Calculations on Pd₅Zn₆ (C2/m, #12) with HSE06 yield a DOS within ~0.4 eV of EF of 0.242 states/eV per atom.
With r²SCAN-L, we obtain for a neutral Vac_Nb center (15-fold site) in Nb₆CP₂ (C2/m, #12) (supercell size: 27 atoms) a DOS within ~0.4 eV of EF of 0.451 states/eV per atom.
Calculations on the (001) surface of ScGe (Pnma) (10.8 Å film) with WC yield a DOS within ~0.2 eV of EF of 0.773 states/eV per atom.
With r²SCAN, we obtain for a neutral Vac_Te center (next to 1 Be) in BeCd₂HgTe₄ (Pmm2, #25) (supercell size: 32 atoms) a max. displacement of host atoms of 2.830 Å.
Calculations on a neutral Vac_B center in sodium orthothioborate (C2/c, #15) (relative to the pure elements, supercell of 28 atoms) with vdW-DF-cx (remark: doubtful: it includes the strain energy of another functional's geometry) yield a formation energy of 2.80 eV.
Calculations on Ga₃Al₄As₆Sb (Imm2, #44) with HSE06 yield a calculated maximum gap around the Fermi energy of 1.523 eV and a calculated HOMO-LUMO gap of 1.523 eV.
With r²SCAN, we obtain for Ti₂CrRh(110) surface (P4/mmm, #123) (d_slab = 8.5 Å) a surface formation energy of 2.09 J/m².
Calculations on the (100) surface of Fe2MnGeN (I4/mcm) (7.7 Å film) with r²SCAN (remark: not the ground state; doubtful) yield a surface formation energy of 1.09 J/m².